DFT results

According to r²SCAN, a V_N^{0} center in hexagonal ZrMo2N3 (P6_3/mcm, #193) (cell size N_atoms = 36) has a mean outward shift of the defect site's first shell of neighbours of 0.011 Å and a largest shift of a host atom of 0.040 Å. According to r²SCAN, a V_In^{0} center (site 1 of 2) in rhombohedral YIn3Te4 (R-3m, #166) (cell size N_atoms = 32) has a mean outward shift of the defect site's first shell of neighbours of 0.026 Å and a largest shift of a host atom of 0.447 Å. According to r²SCAN, a neutral Ni vacancy (4-fold site) in ScNi3B2 (Imma) (36-atom cell) has a mean outward shift of the defect site's first shell of neighbours of -0.069 Å and a largest shift of a host atom of 0.154 Å. At the HSE level, a Sr_Pb^{0} center in trigonal SrPb2Te3 (P-3m1, #164) (cell size N_atoms = 24) shows a mean outward shift of the defect site's first shell of neighbours of 0.031 Å and a largest shift of a host atom of 0.032 Å. At the r²SCAN level, a Mg_Pd^{0} center in tetragonal MgPd2Ga (P4/mmm, #123) (cell size N_atoms = 32) shows a mean outward shift of the defect site's first shell of neighbours of 0.026 Å and a largest shift of a host atom of 0.106 Å. According to r²SCAN, a V_Nb^{0} center (next to 13 Nb and 1 Rh) in tetragonal Nb8Rh (I4/mmm, #139) (cell size N_atoms = 27) has a mean outward shift of the defect site's first shell of neighbours of -0.034 Å and a largest shift of a host atom of 0.104 Å. At the GGA-PBEsol level, a V_O^{0} center (site 5 of 6) in rhombohedral Zn3InFeO6 (R3m, #160) (cell size N_atoms = 33) (remark: not the ground state) shows a mean outward shift of the defect site's first shell of neighbours of -0.108 Å and a largest shift of a host atom of 0.244 Å. According to r²SCAN, a Sc_Mg^{0} center (site 2 of 2) in tetragonal Mg3ScPt12 (P4/mmm, #123) (cell size N_atoms = 32) has a mean outward shift of the defect site's first shell of neighbours of 0.011 Å and a largest shift of a host atom of 0.035 Å. According to r²SCAN, a Ge_Pt^{0} center (next to 3 Ge, 5 Pt and 2 Si) in monoclinic Pt6Ge3Si (C2/m, #12) (cell size N_atoms = 30) has a mean outward shift of the defect site's first shell of neighbours of 0.027 Å and a largest shift of a host atom of 0.279 Å. According to r²SCAN, a V_Si^{0} center (site 8 of 8) in orthorhombic GeSi11 (Fmm2, #42) (cell size N_atoms = 36) has a mean outward shift of the defect site's first shell of neighbours of -0.153 Å and a largest shift of a host atom of 0.315 Å. At the r²SCAN level, a neutral Ta vacancy in Hf3TaC2N2 (Cmmm) (32-atom cell) shows a mean outward shift of the defect site's first shell of neighbours of 0.124 Å and a largest shift of a host atom of 0.143 Å. According to r²SCAN, a neutral W vacancy (site 2 of 2) in Ta2W3C5 (Amm2) (30-atom cell) has a mean outward shift of the defect site's first shell of neighbours of 0.148 Å and a largest shift of a host atom of 0.199 Å. According to r²SCAN, a neutral Hg vacancy in AgCuHgSnTe4 (I-4) (32-atom cell) has a mean outward shift of the defect site's first shell of neighbours of -0.225 Å and a largest shift of a host atom of 0.241 Å. At the r²SCAN level, a v_C^{0} center (site 2 of 3) in monoclinic V6C5 (C2/m, #12) (cell size N_atoms = 33) shows a mean outward shift of the defect site's first shell of neighbours of 0.064 Å and a largest shift of a host atom of 0.083 Å. At the r²SCAN level, a V_Ca^{0} center in tetragonal Rb2CaMgSb2 (P-4m2, #115) (cell size N_atoms = 24) shows a mean outward shift of the defect site's first shell of neighbours of -0.098 Å and a largest shift of a host atom of 0.149 Å. At the r²SCAN level, a Zr_Zn^{0} center in hexagonal Zr2AgZn6 (P6/mmm, #191) (cell size N_atoms = 27) shows a mean outward shift of the defect site's first shell of neighbours of 0.127 Å and a largest shift of a host atom of 0.471 Å. According to r²SCAN, a V_Cd^{0} center (site 4 of 4) in trigonal Cd4Zn2S5Se (P3m1, #156) (cell size N_atoms = 36) has a mean outward shift of the defect site's first shell of neighbours of -0.142 Å and a largest shift of a host atom of 0.184 Å. According to r²SCAN, a P_Ga^{0} center (site 3 of 4) in trigonal InGa4BP6 (P3m1, #156) (cell size N_atoms = 48) has a mean outward shift of the defect site's first shell of neighbours of 0.017 Å and a largest shift of a host atom of 0.053 Å. At the HSE level, an Y_Zn^{0} center in orthorhombic YInZnS3 (Cmcm, #63) (cell size N_atoms = 36) (remark: doubtful: the cell's symmetry or starting geometry may have kept it from a lower structure) shows a mean outward shift of the defect site's first shell of neighbours of 0.018 Å and a largest shift of a host atom of 1.043 Å. At the GGA-PBEsol level, a neutral Ge vacancy (site 3 of 4) in Y3Mn2Ge7 (P2/m) (24-atom cell) shows a mean outward shift of the defect site's first shell of neighbours of -0.051 Å and a largest shift of a host atom of 0.082 Å. At the r2SCAN+rVV10 level, a V_Mo^{0} center (site 1 of 4) in orthorhombic Mo2S3Te (Pmm2, #25) (cell size N_atoms = 24) shows a mean outward shift of the defect site's first shell of neighbours of -0.120 Å and a largest shift of a host atom of 0.337 Å. According to r²SCAN, a v_Ti^{0} center in rhombohedral Hf2Ti2VN5 (R-3m, #166) (cell size N_atoms = 40) has a mean outward shift of the defect site's first shell of neighbours of 0.068 Å and a largest shift of a host atom of 0.207 Å. At the r²SCAN level, a Ni_Pt^{0} center (next to 7 Ni and 5 Pt) in monoclinic Pt7Ni5 (P2/m, #10) (cell size N_atoms = 24) shows a mean outward shift of the defect site's first shell of neighbours of -0.037 Å and a largest shift of a host atom of 0.140 Å. At the r²SCAN level, a Cd_Te^{0} center (site 3 of 6) in orthorhombic MgCd2Zn3Te6 (Pmm2, #25) (cell size N_atoms = 24) shows a mean outward shift of the defect site's first shell of neighbours of 0.022 Å and a largest shift of a host atom of 0.065 Å. According to r²SCAN, a neutral In vacancy (site 1 of 5) in In5GaP4Sb2 (Cm) (36-atom cell) has a mean outward shift of the defect site's first shell of neighbours of -0.677 Å and a largest shift of a host atom of 2.417 Å. According to r²SCAN, a neutral Sc vacancy (site 2 of 3) in Sc5TiAs6 (C2/m) (36-atom cell) has a mean outward shift of the defect site's first shell of neighbours of 0.002 Å and a largest shift of a host atom of 0.065 Å. According to r²SCAN, a Cu_Al^{0} center in tetragonal CrCuAl (P4/nmm, #129) (cell size N_atoms = 24) (remark: doubtful: the cells may be in different spin or electronic states, so their differences needn't come from the stated change) has a mean outward shift of the defect site's first shell of neighbours of -0.015 Å and a largest shift of a host atom of 0.105 Å. According to r²SCAN, an Au_Ag^{0} center (12-fold site) in orthorhombic Au8Ag3In2 (Cmmm, #65) (cell size N_atoms = 26) has a mean outward shift of the defect site's first shell of neighbours of 0.005 Å and a largest shift of a host atom of 0.015 Å. At the r²SCAN level, a neutral Li vacancy in K2Li2PbO4 (C2/m) (27-atom cell) shows a mean outward shift of the defect site's first shell of neighbours of 0.140 Å and a largest shift of a host atom of 0.212 Å. According to r²SCAN, a V_O^{0} center (site 2 of 4) in orthorhombic Mg2ZnO3 (Cmmm, #65) (cell size N_atoms = 48) has a mean outward shift of the defect site's first shell of neighbours of -0.042 Å and a largest shift of a host atom of 0.403 Å. At the r²SCAN level, a V_Ti^{0} center in orthorhombic Ti2Rh5Si (Pbam, #55) (cell size N_atoms = 32) shows a mean outward shift of the defect site's first shell of neighbours of -0.022 Å and a largest shift of a host atom of 0.121 Å. At the HSE level, a V_Br^{0} center (5-fold site) in orthorhombic Na2SnBr4 (Cmmm, #65) (cell size N_atoms = 28) shows a mean outward shift of the defect site's first shell of neighbours of 0.062 Å and a largest shift of a host atom of 0.416 Å.